BLYP predicts that CaYSn2 (P4/mmm) has an electronic DOS in a window of about ±0.4 eV centered on the Fermi energy of 0.614 states/eV per atom, a Hill shear modulus of 14.98 GPa, a polycrystalline Young's modulus (Hill) of 40.21 GPa, a C11 of 63.60 GPa, a C12 of 26.66 GPa and a C13 of 30.23 GPa.